crystal; symmetry; theory; bulk modulus [GPa]
CuHgGaTe3; Cm; PET-OMAD-S (machine-learned potential); 48
LiNbOsPb; F-43m; N12; 167
RuNi2AgAl4; P4/mmm; HSE06; 162
Ag4Zn2InGa; Cmmm; PBEsol; 96